| Formula | Symmetry | Method | Result |
|---|---|---|---|
| Mo$_3$Cs$_2$P$_3$ | #187 | r2SCAN+rVV10 | transport spin polarization (negative if minority spins dominate) 0.0 %; root-mean-square Fermi speed ⟨v_F²⟩^(1/2) 1.98 10⁵ m/s; minimum plasma energy ħω_p over all directions 0.57 eV; product of bulk resistivity and electron mean free path 54.0 10⁻¹⁶ Ω m²; ρ × λ (best axis) 22.8 10⁻¹⁶ Ω m²; highest ρλ among the transport axes 170.5 10⁻¹⁶ Ω m² |
| VNb$_4$Te$_4$ | #87 | r2SCAN | transport spin polarization (negative if minority spins dominate) 0.0 %; minimum plasma energy ħω_p over all directions 1.08 eV; largest plasma energy ħω_p along any direction 1.76 eV; product of bulk resistivity and electron mean free path 63.4 10⁻¹⁶ Ω m²; ρ × λ (best axis) 37.6 10⁻¹⁶ Ω m²; highest ρλ among the transport axes 96.8 10⁻¹⁶ Ω m² |
| GaMgSr | #129 | r2SCAN | transport spin polarization (negative if minority spins dominate) 0.0 %; minimum plasma energy ħω_p over all directions 1.84 eV; largest plasma energy ħω_p along any direction 4.56 eV; product of bulk resistivity and electron mean free path 18.6 10⁻¹⁶ Ω m²; ρ × λ (best axis) 13.4 10⁻¹⁶ Ω m²; highest ρλ among the transport axes 79.4 10⁻¹⁶ Ω m² |
| La$_4$Ge$_4$Br | #119 | r2SCAN+rVV10 | transport spin polarization (negative if minority spins dominate) -19 %; root-mean-square Fermi speed ⟨v_F²⟩^(1/2) 3.17 10⁵ m/s; minimum plasma energy ħω_p over all directions 0.67 eV; product of bulk resistivity and electron mean free path 43.0 10⁻¹⁶ Ω m²; ρ × λ (best axis) 30.5 10⁻¹⁶ Ω m²; highest ρλ among the transport axes 232.9 10⁻¹⁶ Ω m² |
| TiZr$_2$Te | #82 | r2SCAN | transport spin polarization (negative if minority spins dominate) 0.0 %; minimum plasma energy ħω_p over all directions 1.15 eV; largest plasma energy ħω_p along any direction 1.57 eV; product of bulk resistivity and electron mean free path 39.0 10⁻¹⁶ Ω m²; ρ × λ (best axis) 33.6 10⁻¹⁶ Ω m²; highest ρλ among the transport axes 57.6 10⁻¹⁶ Ω m² |
| RhPtTe$_2$ | #160 | r2SCAN+rVV10 | transport spin polarization (negative if minority spins dominate) 0.0 %; root-mean-square Fermi speed ⟨v_F²⟩^(1/2) 7.59 10⁵ m/s; minimum plasma energy ħω_p over all directions 4.32 eV; product of bulk resistivity and electron mean free path 10.8 10⁻¹⁶ Ω m²; ρ × λ (best axis) 8.9 10⁻¹⁶ Ω m²; highest ρλ among the transport axes 19.3 10⁻¹⁶ Ω m² |
| Li$_7$F | #164 | r2SCAN+rVV10 | transport spin polarization (negative if minority spins dominate) 0.0 %; root-mean-square Fermi speed ⟨v_F²⟩^(1/2) 7.73 10⁵ m/s; minimum plasma energy ħω_p over all directions 0.24 eV; product of bulk resistivity and electron mean free path 13.2 10⁻¹⁶ Ω m²; ρ × λ (best axis) 8.8 10⁻¹⁶ Ω m²; largest plasma energy ħω_p along any direction 6.63 eV |
| IrScY | #62 | r2SCAN | transport spin polarization (negative if minority spins dominate) 0.0 %; minimum plasma energy ħω_p over all directions 1.82 eV; largest plasma energy ħω_p along any direction 2.20 eV; product of bulk resistivity and electron mean free path 29.0 10⁻¹⁶ Ω m²; ρ × λ (best axis) 25.2 10⁻¹⁶ Ω m²; highest ρλ among the transport axes 34.6 10⁻¹⁶ Ω m² |
| D024 Ni$_3$Ti | - | r2SCAN | transport spin polarization (negative if minority spins dominate) 0.0 %; minimum plasma energy ħω_p over all directions 1.87 eV; largest plasma energy ħω_p along any direction 2.21 eV; product of bulk resistivity and electron mean free path 48.0 10⁻¹⁶ Ω m²; ρ × λ (best axis) 33.2 10⁻¹⁶ Ω m²; highest ρλ among the transport axes 61.9 10⁻¹⁶ Ω m² |
| Zr$_3$Ge | #121 | r2SCAN+rVV10 | transport spin polarization (negative if minority spins dominate) 0.0 %; root-mean-square Fermi speed ⟨v_F²⟩^(1/2) 1.33 10⁵ m/s; minimum plasma energy ħω_p over all directions 1.51 eV; product of bulk resistivity and electron mean free path 25.9 10⁻¹⁶ Ω m²; ρ × λ (best axis) 20.2 10⁻¹⁶ Ω m²; highest ρλ among the transport axes 30.1 10⁻¹⁶ Ω m² |
| ThPd2 | I4/mmm | r2SCAN+rVV10 | transport spin polarization (negative if minority spins dominate) 0.0 %; root-mean-square Fermi speed ⟨v_F²⟩^(1/2) 6.85 10⁵ m/s; minimum plasma energy ħω_p over all directions 3.25 eV; product of bulk resistivity and electron mean free path 15.9 10⁻¹⁶ Ω m²; ρ × λ (best axis) 12.8 10⁻¹⁶ Ω m²; highest ρλ among the transport axes 30.8 10⁻¹⁶ Ω m² |
| ZrNi2Si2 | I4/mmm | r2SCAN | transport spin polarization (negative if minority spins dominate) 0.0 %; minimum plasma energy ħω_p over all directions 4.69 eV; largest plasma energy ħω_p along any direction 6.51 eV; product of bulk resistivity and electron mean free path 9.7 10⁻¹⁶ Ω m²; ρ × λ (best axis) 7.2 10⁻¹⁶ Ω m²; highest ρλ among the transport axes 11.7 10⁻¹⁶ Ω m² |
| CoErSi$_2$ | #141 | r2SCAN+rVV10 | transport spin polarization (negative if minority spins dominate) 0.0 %; root-mean-square Fermi speed ⟨v_F²⟩^(1/2) 5.44 10⁵ m/s; minimum plasma energy ħω_p over all directions 2.13 eV; product of bulk resistivity and electron mean free path 13.5 10⁻¹⁶ Ω m²; ρ × λ (best axis) 9.8 10⁻¹⁶ Ω m²; highest ρλ among the transport axes 52.6 10⁻¹⁶ Ω m² |
| IrNi$_2$Nb | #59 | r2SCAN | transport spin polarization (negative if minority spins dominate) 0.0 %; minimum plasma energy ħω_p over all directions 2.28 eV; largest plasma energy ħω_p along any direction 2.29 eV; product of bulk resistivity and electron mean free path 27.5 10⁻¹⁶ Ω m²; ρ × λ (best axis) 27.0 10⁻¹⁶ Ω m²; highest ρλ among the transport axes 28.3 10⁻¹⁶ Ω m² |
| Cu$_4$CaAs$_2$ | #166 | r2SCAN+rVV10 | transport spin polarization (negative if minority spins dominate) 0.0 %; root-mean-square Fermi speed ⟨v_F²⟩^(1/2) 6.07 10⁵ m/s; minimum plasma energy ħω_p over all directions 3.09 eV; product of bulk resistivity and electron mean free path 28.1 10⁻¹⁶ Ω m²; ρ × λ (best axis) 26.3 10⁻¹⁶ Ω m²; highest ρλ among the transport axes 32.6 10⁻¹⁶ Ω m² |
| Ti$_6$C$_3$O$_4$ | #12 | r2SCAN+rVV10 | transport spin polarization (negative if minority spins dominate) 0.0 %; root-mean-square Fermi speed ⟨v_F²⟩^(1/2) 4.20 10⁵ m/s; minimum plasma energy ħω_p over all directions 1.20 eV; product of bulk resistivity and electron mean free path 14.8 10⁻¹⁶ Ω m²; ρ × λ (best axis) 9.2 10⁻¹⁶ Ω m²; highest ρλ among the transport axes 108.5 10⁻¹⁶ Ω m² |
| ThC$_2$ | #152 | PBEsol | transport spin polarization (negative if minority spins dominate) 0.0 %; largest minus smallest principal plasma frequency 3.43 eV |
| Zn$_3$Rh$_2$Y | #191 | r2SCAN+rVV10 | transport spin polarization (negative if minority spins dominate) 0.0 %; root-mean-square Fermi speed ⟨v_F²⟩^(1/2) 5.64 10⁵ m/s; minimum plasma energy ħω_p over all directions 4.25 eV; product of bulk resistivity and electron mean free path 12.5 10⁻¹⁶ Ω m²; ρ × λ (best axis) 9.0 10⁻¹⁶ Ω m²; highest ρλ among the transport axes 15.5 10⁻¹⁶ Ω m² |
| ordered V$_5$Ge$_{1.5}$Si$_{1.5}$ | #42 | r2SCAN+rVV10 | transport spin polarization (negative if minority spins dominate) 0.0 %; root-mean-square Fermi speed ⟨v_F²⟩^(1/2) 1.88 10⁵ m/s; minimum plasma energy ħω_p over all directions 1.67 eV; product of bulk resistivity and electron mean free path 30.5 10⁻¹⁶ Ω m²; ρ × λ (best axis) 26.7 10⁻¹⁶ Ω m²; highest ρλ among the transport axes 33.5 10⁻¹⁶ Ω m² |
| NbH | #66 | r2SCAN | transport spin polarization (negative if minority spins dominate) 0.0 %; minimum plasma energy ħω_p over all directions 5.38 eV; largest plasma energy ħω_p along any direction 5.93 eV; product of bulk resistivity and electron mean free path 11.6 10⁻¹⁶ Ω m²; ρ × λ (best axis) 10.7 10⁻¹⁶ Ω m²; highest ρλ among the transport axes 12.7 10⁻¹⁶ Ω m² |
| SnSr$_3$GeN$_2$ | #11 | r2SCAN+rVV10 | transport spin polarization (negative if minority spins dominate) 0.0 %; root-mean-square Fermi speed ⟨v_F²⟩^(1/2) 4.89 10⁵ m/s; minimum plasma energy ħω_p over all directions 0.50 eV; product of bulk resistivity and electron mean free path 50.0 10⁻¹⁶ Ω m²; ρ × λ (best axis) 17.6 10⁻¹⁶ Ω m²; highest ρλ among the transport axes 975.7 10⁻¹⁶ Ω m² |
| GaIrLi$_2$ | #216 | r2SCAN | transport spin polarization (negative if minority spins dominate) 0.0 %; minimum plasma energy ħω_p over all directions 6.74 eV; largest plasma energy ħω_p along any direction 6.74 eV; product of bulk resistivity and electron mean free path 10.1 10⁻¹⁶ Ω m²; ρ × λ (best axis) 10.1 10⁻¹⁶ Ω m²; highest ρλ among the transport axes 10.1 10⁻¹⁶ Ω m² |
| MoCo2Al2Ge3 | P-1 | r2SCAN | transport spin polarization (negative if minority spins dominate) 70 %; minimum plasma energy ħω_p over all directions 1.48 eV; largest plasma energy ħω_p along any direction 2.01 eV; product of bulk resistivity and electron mean free path 45.5 10⁻¹⁶ Ω m²; ρ × λ (best axis) 33.8 10⁻¹⁶ Ω m²; highest ρλ among the transport axes 59.6 10⁻¹⁶ Ω m² |
| Ba$_3$RaN | #63 | r2SCAN | transport spin polarization (negative if minority spins dominate) 0.0 %; minimum plasma energy ħω_p over all directions 1.59 eV; largest plasma energy ħω_p along any direction 1.85 eV; product of bulk resistivity and electron mean free path 41.3 10⁻¹⁶ Ω m²; ρ × λ (best axis) 35.8 10⁻¹⁶ Ω m²; highest ρλ among the transport axes 53.2 10⁻¹⁶ Ω m² |